Calculated properties

- hydroxylated α-quartz SiO2(10-10) with 7.6 vicinal silanols nm⁻², etch step (*O)3Si(OH) + HF(g) + HF(g) → (*O)2SiF(OH) + *OH + HF(g) (HF breaking the Si-O back bond, with a second HF as the proton's relay), 1.31 nm² surface cell: HSE06-D3(BJ)//r2SCAN+rVV10 with a CCSD(T) cluster correction (remark: not checked against measurements) E_coads (both molecules before reaction, negative when bound) -1.05 eV, reaction energy from separated reactants to separated products 1.58 eV, ΔE (separated reactants → adsorbed products) 0.91 eV
- H-Ge(111) surface with each top Ge atom singly terminated, etch step (*Ge)SiH2F + HF(g) + H2O(g) → *GeH + H2O(g) + SiH2F2(g) (HF breaking the last Si-Ge back bond, with H2O as the proton's relay), 1.25 nm² surface cell: RPBE//r2SCAN+rVV10 (remark: not checked against measurements) E_coads (both molecules before reaction, negative when bound) -0.20 eV, reaction energy from separated reactants to separated products -1.22 eV, ΔE (separated reactants → adsorbed products) -1.03 eV, energy required to desorb both gaseous products -0.19 eV
- GaN(0001) surface with 3/4 ML NH2 and 1/4 ML NH3 atop the surface Ga atoms, etch step *Ga + *NH2 + HF(g) + H2O(g) → *Ga-F + H2O(g) + NH3(g) (HF turning NH2 into NH3, with H2O as the proton's relay), 1.05 nm² surface cell: RPBE//r2SCAN+rVV10 (remark: not checked against measurements; the polar slab has an unscreened field) E_coads of both molecules before reaction (negative if bound) -0.46 eV, reaction energy from the separated reactants to the separated products -1.54 eV, ΔE_rxn (separated reactants → adsorbed products, before desorption) 1.09 eV